Calculated properties

BaZrO$_{3}$(100) on a ThOTe(001) substrate
functional: r2SCAN+rVV10 with HSE06 band edges
VBM of BaZrO$_{3}$ relative to ThOTe: -0.569 eV
CBM of BaZrO$_{3}$ relative to ThOTe: 3.57 eV

monoclinic BiVO$_{4}$(010) on a TlF(100) substrate
functional: r2SCAN+rVV10 with HSE06 band edges
VBM of BiVO$_{4}$ relative to TlF: -1.24 eV
CBM of BiVO$_{4}$ relative to TlF: -1.59 eV

WO$_{3}$(001) on a K$_{2}$S$_{3}$(010) substrate
functional: r2SCAN+rVV10 with HSE06 band edges
VBM of WO$_{3}$ relative to K$_{2}$S$_{3}$: -1.49 eV
CBM of WO$_{3}$ relative to K$_{2}$S$_{3}$: -2.19 eV

F-43m ZnS(110) on P42/mnm MgH2(100)
functional: r2SCAN+rVV10 with HSE06 band edges
VBM of ZnS relative to MgH$_{2}$: 1.32 eV
CBM of ZnS relative to MgH$_{2}$: -0.156 eV

MoO$_{3}$(100) on a Zn$_{3}$Mo$_{2}$O$_{9}$(001) substrate
functional: r2SCAN+rVV10 with HSE06 band edges
VBM of MoO$_{3}$ relative to Zn$_{3}$Mo$_{2}$O$_{9}$: -2.01 eV
CBM of MoO$_{3}$ relative to Zn$_{3}$Mo$_{2}$O$_{9}$: -3.21 eV

WSe$_{2}$(0001) on a GeSe(100) substrate
functional: r2SCAN+rVV10 with HSE06 band edges
VBM of WSe$_{2}$ relative to GeSe: -0.311 eV
CBM of WSe$_{2}$ relative to GeSe: -0.227 eV

Fm-3m SrF2(110) on R3m MoS2(0001), fit 2
functional: r2SCAN+rVV10 with HSE06 band edges
VBM of SrF$_{2}$ relative to MoS$_{2}$: -3.07 eV
CBM of SrF$_{2}$ relative to MoS$_{2}$: 4.59 eV

hexagonal BN(0001) on a Sb$_{2}$Te$_{2}$Se(0001) substrate
functional: r2SCAN+rVV10 with HSE06 band edges
VBM of BN relative to Sb$_{2}$Te$_{2}$Se: -1.71 eV
CBM of BN relative to Sb$_{2}$Te$_{2}$Se: 3.60 eV